tetragonal Fe₃Rh₄Si (space group No. 139); r²SCAN; ε2^inter(0.5 eV) 48; ε2^inter(0.75 eV) 30; ε2^inter(1 eV) 25; ε2^inter(1.25 eV) 25; ε2^inter(1.5 eV) 23; ε2^inter(2 eV) 25
tetragonal CsMnIn₂Br₅ (space group No. 140); r2SCAN+U+rVV10 shifted to the HSE06 gap; refractive index at 589 nm (E ⊥ c) 2.24; nc(589 nm) 2.17
monoclinic niobium dioxide (space group No. 14); r²SCAN; EFG tensor eigenvalue Vzz for Nb -3.09 ×10²¹ V/m²; EFG asymmetry parameter η at the Nb site 0.51; magnitude of e²qQ/h at the Nb site 23.9 MHz; highest-frequency Nb NQR line 3.90 MHz
hexagonal LaPd₄Al₆ (space group No. 187); r²SCAN; ε2^inter(3 eV) 10; ε2^inter(5 eV) 7.5
orthorhombic CaRu₂SiC (space group No. 63); r²SCAN; ε2^inter(3 eV) 14; ε2^inter(5 eV) 7.0
tetragonal VRuRhGa (space group No. 99); r²SCAN; R(450 nm) 56 %; R(550 nm) 55 %; R(633 nm) 54 %; R(650 nm) 54 %
triclinic SrBi₄Fe₅O₁₅ (space group No. 1); r2SCAN+U; effective density of states at the valence band edge at 300 K 8.7e+19 cm^-3; splitting between the top valence band and the next same-spin band 0.00 eV; energy separation between the spin-up and spin-down valence-band maxima 0.06 eV
CdAlSbPo (space group R3m); r2SCAN+rVV10 shifted to the HSE06 gap; refractive index at 589 nm (E ⊥ c) 3.79; nc(589 nm) 3.99
tetragonal BaRh₂InGa (space group No. 129); r²SCAN; abs. cross section per particle volume (small sphere in water, 400–700 nm) 21 μm²/μm³; abs. cross section per particle volume (small sphere in water, 700–1350 nm) 4.9 μm²/μm³
tetragonal cadmium borohydride (space group No. 102); r²SCAN; in-plane electron effective mass m*ab 0.39 m_e; effective mass of electrons along the crystallographic c axis 0.55 m_e
orthorhombic WPt (space group No. 51); r²SCAN; density of states at the Fermi level 0.60 per eV per atom
MgZnAl6 (space group Amm2); r²SCAN; EFG tensor eigenvalue Vzz for Mg 0.22 ×10²¹ V/m²; EFG asymmetry parameter η at the Mg site 0.59; magnitude of e²qQ/h at the Mg site 1.05 MHz; highest-frequency Mg NQR line 0.297 MHz
monoclinic RaU(PO₄)₂ (space group No. 15); r2SCAN+U; heat of formation -3.14 eV/atom
orthorhombic Mn₄BiSb₃ (space group No. 25); r²SCAN; dNN(Mn–Sb) 2.79 angstrom; dNN(Mn–Bi) 2.87 angstrom
trigonal CsRbPdF₆ (space group No. 156); r2SCAN + spin-orbit coupling; valence-band ΔSO 0.21 eV; spin-splitting energy ΔE (VB) 3 meV; energy separation of the spin-split conduction bands 1 meV
tetragonal WCo₃ (space group No. 139); r²SCAN; N(EF) including spin-orbit coupling 0.58 per eV per atom; cohesive energy including spin-orbit coupling 5.23 eV/atom
rhombohedral ZnIn₂TiO₆ (space group No. 146); r²SCAN; per-atom electron population of the occupied Ti(3d) states 1.9; occupied Ti 3d band center relative to the valence band maximum -3.06 eV; per-atom electron population of the occupied O(2p) states 5.0; occupied O 2p band center relative to the valence band maximum -2.29 eV
rhombohedral NiTi₃S₆ (space group No. 148); r²SCAN; ⟨ε2^inter⟩ (800–2500 nm) 15
hexagonal HfPtGa (space group No. 190); r²SCAN; heat of formation -1.04 eV/atom
TaCuSi (space group Imma); r²SCAN; ρ × λ (worst axis) 49.2 ×10⁻¹⁶ Ω m²
orthorhombic Eu₃RuO₇ (space group No. 63); HSE06; calculated bandgap energy 2.38 eV
monoclinic Cs₂(SeH)I (space group No. 11); r2SCAN+rVV10; average volume per atom 35.5 Å^3/atom
orthorhombic silver thiogallate; r²SCAN; K/μ 3.19; longitudinal sound velocity vL 4.54 km s⁻¹; transverse wave speed cT 2.13 km s⁻¹; mean sound speed 2.40 km s⁻¹; Debye temp. 257 K; minimal lattice thermal conductivity (k_min) 0.63 W m⁻¹ K⁻¹ [experiment: AgGaS2 (I-42d): Debye temperature = 255 K (T → 0 K)]
Sr2Pt2O7 (space group Fd-3m); r²SCAN; magnetization 0.16 T; spin polarization at the Fermi level -77 %
ZrO2 (space group Pnma); r²SCAN; dNN(Zr–O) 2.09 angstrom
trigonal RbNaMnCl₆ (space group No. 149); r2SCAN+U+rVV10; EFG tensor eigenvalue Vzz for Cl 20.7 ×10²¹ V/m²; EFG asymmetry parameter η at the Cl site 0.10; magnitude of e²qQ/h at the Cl site 40.9 MHz; highest-frequency Cl NQR line 20.5 MHz
rhombohedral Na₄LaCe₃S₈ (space group No. 166); r²SCAN; E_above_hull 0.0 meV per atom; cohesive energy 4.84 eV/atom; calculated density 3.76 g/cm3
tetragonal Ba₂MgPt₃Ge₄ (space group No. 115); r²SCAN; ρ × λ (worst axis) 24.9 ×10⁻¹⁶ Ω m²
tetragonal BaMg₂Zr₂O₇ (space group No. 139); HSE06; calculated Eg^dir 5.23 eV; calculated band gap including spin-orbit coupling 4.69 eV
cubic neptunium hexaboride (space group No. 221); r²SCAN; free-carrier plasma energy without interband screening 2.24 eV; lowest plasmon frequency 18.57 eV; solar absorptance at zero transmittance 54 %; daylight transmission at 10 nm thickness 39 %; ⟨ε2^inter⟩ (800–2500 nm) 24
orthorhombic STO (space group No. 74); r²SCAN; average atomic basin volume of strontium from Bader analysis 15.4 Å³; average atomic basin volume of titanium from Bader analysis 6.7 Å³; average atomic basin volume of oxygen from Bader analysis 12.5 Å³
Mn3Fe2Ge3O12 (space group Ia-3d); r2SCAN+U; effective density of states at the valence band edge at 300 K 2.2e+21 cm^-3; splitting between the top valence band and the next same-spin band 0.00 eV; energy separation between the spin-up and spin-down valence-band maxima 0.26 eV